First-principles data

Within harmonic transition-state theory on RPBE//rev-vdW-DF2, the surface reaction CH₃C(CH₂)CHC(CH₃)CH₂O(ads) + O(ads) → CH₃C(CH)CHC(CH₃)CH₂O(ads) + OH(ads) on Ru(101̄1) is found to have a log10 of the site-normalized forward rate constant in s⁻¹ at unit coverages, 200 °C of 0.4, a log10 of the site-normalized forward rate constant in s⁻¹ at unit coverages, 300 °C of 2.7, a log10 of the site-normalized forward rate constant in s⁻¹ at unit coverages, 400 °C of 4.3 and a common logarithm of the rate constant of the back reaction in s⁻¹ per site, at 300 °C and unit coverages of 3.8.
the elementary reaction Ir(acac)3(ads) + O(ads) → Ir(CH₃C(O)CC(CH₃)O)(acac)2(ads) + OH(ads) on the Ir(211) surface (acac: acetylacetonate) was studied in harmonic transition-state theory on optB88-vdW//rev-vdW-DF2 (remark: the same calculation in rev-vdW-DF2 missed its lab check on barriers), where its log10 of the site-normalized forward rate constant in s⁻¹ at unit coverages, 200 °C equals 1.3, its log10 of the site-normalized forward rate constant in s⁻¹ at unit coverages, 300 °C equals 3.4, its log10 of the site-normalized forward rate constant in s⁻¹ at unit coverages, 400 °C equals 4.9 and its common logarithm of the rate constant of the back reaction in s⁻¹ per site, at 300 °C and unit coverages equals -7.5.
Ta(HBr)(NH)Br* → Ta(NH)Br* + HBr* on the N-terminated ε-TaN(101̄1) surface was studied in harmonic transition-state theory on RPBE//rev-vdW-DF2 (remark: the saddle is mainly another motion than the bond's breaking; further bonds break past the saddle), where its log10 of the rate constant of the forward reaction in s⁻¹ at 200 °C equals 6.3, its log10 of the rate constant of the forward reaction in s⁻¹ at 300 °C equals 7.4, its log10 of the rate constant of the forward reaction in s⁻¹ at 400 °C equals 8.1 and its common logarithm of the rate constant of the back reaction in s⁻¹ per site, at 300 °C and unit coverages equals 3.3.
Within harmonic transition-state theory on rev-vdW-DF2, the surface reaction COOH_ads → CO₂_ads + H_ads on TiN(100), N/Ti termination (remark: this method missed its lab check on barriers) is found to have a log10 of the rate constant of the forward reaction in s⁻¹ at 200 °C of 3.0, a log10 of the rate constant of the forward reaction in s⁻¹ at 300 °C of 4.5, a log10 of the rate constant of the forward reaction in s⁻¹ at 400 °C of 5.6 and a common logarithm of the rate constant of the back reaction in s⁻¹ per site, at 300 °C and unit coverages of 4.2.
the dissociation of adsorbed CoH into adsorbed Co and H on Co(0001) was studied in harmonic transition-state theory on rev-vdW-DF2 (remark: this method missed its lab check on barriers; the saddle is mainly another motion than the bond's breaking), where its log10 of the rate constant of the forward reaction in s⁻¹ at 200 °C equals 12.5, its log10 of the rate constant of the forward reaction in s⁻¹ at 300 °C equals 12.6, its log10 of the rate constant of the forward reaction in s⁻¹ at 400 °C equals 12.6 and its common logarithm of the rate constant of the back reaction in s⁻¹ per site, at 300 °C and unit coverages equals 10.4.
the reaction Al(Me-amd)Cl* → AlCl* + Me-amd* on Al/Rh-terminated RhAl(110) (Me-amd: N,N'-dimethylacetamidinate) was studied in harmonic transition-state theory on r²SCAN+rVV10//rev-vdW-DF2 (remark: the same calculation in rev-vdW-DF2 missed its lab check on barriers), where its log10 of the rate constant of the forward reaction in s⁻¹ at 200 °C equals 8.5, its log10 of the rate constant of the forward reaction in s⁻¹ at 300 °C equals 9.0, its log10 of the rate constant of the forward reaction in s⁻¹ at 400 °C equals 9.4 and its common logarithm of the rate constant of the back reaction in s⁻¹ per site, at 300 °C and unit coverages equals 10.9.
Within harmonic transition-state theory on rev-vdW-DF2, the reaction CH3C* → CH2C* + H* on Si-terminated NiSi2(111) (remark: this method missed its lab check on barriers) is found to have a log10 of the rate constant of the forward reaction in s⁻¹ at 200 °C of 4.0, a log10 of the rate constant of the forward reaction in s⁻¹ at 300 °C of 5.6, a log10 of the rate constant of the forward reaction in s⁻¹ at 400 °C of 6.7 and a common logarithm of the rate constant of the back reaction in s⁻¹ per site, at 300 °C and unit coverages of 5.0.
*H₂O + *Cl → *HCl + *OH on MoSi₂(101̄1) (hexagonal, Si-terminated) was studied in harmonic transition-state theory on optB88-vdW//rev-vdW-DF2 (remark: the same calculation in rev-vdW-DF2 missed its lab check on barriers), where its log10 of the site-normalized forward rate constant in s⁻¹ at unit coverages, 200 °C equals 8.8, its log10 of the site-normalized forward rate constant in s⁻¹ at unit coverages, 300 °C equals 9.4, its log10 of the site-normalized forward rate constant in s⁻¹ at unit coverages, 400 °C equals 9.8 and its common logarithm of the rate constant of the back reaction in s⁻¹ per site, at 300 °C and unit coverages equals 9.7.